Calculated properties

ZrScBC2 (Cmcm, orthorhombic) / LAK (remark: doubtful: it includes the strain energy of another functional's geometry) / Sc2BC2–Zr2BC2 mixing energy (I4/mmm endmembers as reference): -27.34 meV atom⁻¹